Computed values

Formula	Functional	Remark	Thermodynamic threshold (T = 0 K) [eV]
the gas-phase dissociative ionization e⁻ + MoFCl2 → MoCl2 + F⁺ + 2 e⁻	ωB97M-V//ωB97X-D3(BJ)	not checked against measurements	22.64